DFT results

When the (110) surface of IrPtAl2 (P4/mmm) (8.2 Å film) is calculated with LDA (remark: doubtful: it includes the strain energy of another functional's geometry), the E_surf is 2.23 J/m2.